In4Al2N3As3 [Pmm2], -3% biaxial strain in the (001) plane, other dimensions held by GGA-PBEsol (remark: doubtful) => total energy per atom referenced to zero strain 24.03 meV/atom
HfSnS4 [Cmmm, orthorhombic], +2% biaxial strain in the (001) plane by GGA-PBE => total energy per atom referenced to zero strain 5.966 meV/atom, average in-plane stress (σxx + σyy)/2 (tensile > 0) 2.062 GPa
beta-Sn3N4 [P63/m], -0.75% uniaxial strain along [0001] by SevenNet-l3i5+D3(BJ) (machine-learned potential) => total energy per atom referenced to zero strain 0.570 meV/atom, uniaxial stress σ (positive in tension) -1.459 GPa
TiNbO4 [Cmmm, orthorhombic], +1% biaxial strain in the (001) plane by SevenNet-0 (machine-learned potential) => total energy per atom referenced to zero strain 2.252 meV/atom, average in-plane stress (σxx + σyy)/2 (tensile > 0) 3.153 GPa
MgGa2GeN4 [Pmm2, orthorhombic], +1% biaxial strain in the (001) plane by GGA-PBEsol => total energy per atom referenced to zero strain 1.477 meV/atom, average in-plane stress (σxx + σyy)/2 (tensile > 0) 2.092 GPa
ordered Mo0.75W0.25Si2 [Immm, orthorhombic], +0.5% biaxial strain in the (010) plane by CHGNet 0.3.0 (machine-learned potential) => total energy per atom referenced to zero strain 0.313 meV/atom, average in-plane stress (σxx + σyy)/2 (tensile > 0) 0.697 GPa
CaAg2GeO4 [I-42m, tetragonal], +1.6% uniaxial strain along [100] by MACE-MPA-0 (machine-learned potential) => total energy per atom referenced to zero strain 0.509 meV/atom, uniaxial stress σ (positive in tension) 0.649 GPa
ZrI4 [P-43m], +2% biaxial strain in the (001) plane, other dimensions held by CHGNet 0.3.0+D3(BJ) (machine-learned potential) => total energy per atom referenced to zero strain 2.416 meV/atom, average in-plane stress (σxx + σyy)/2 (tensile > 0) 0.407 GPa